First-principles data

Crystal  Symmetry  Method  Volume per atom [A^3/atom]
Bi3 I2 K1 O4  Cm  HSE06  22.9